DFT results

H-terminated Si0.5Ge0.5(100)-(2×1) (one H per dimer atom), reaction Ge-H* + MoO2Cl2 → Ge-Cl* + MoHO2Cl, 1.22 nm² periodic slab model / r²SCAN+rVV10 (remark: not checked against measurements; one random arrangement of the alloy) / ΔE_rxn (separated reactants → adsorbed products): 0.23 eV / ΔE_rxn (separated reactants → separated products): 0.70 eV / gaseous product desorption energy: 0.47 eV
W(110), with half a layer of O in threefold hollows (2×1), reaction Mo(CO)6 → Mo(CO)5* + CO*, 1.13 nm² cell / RPBE//r²SCAN+rVV10 (remark: not checked against measurements) / annealed-surface reaction energy, separated reactants to adsorbed products: 1.03 eV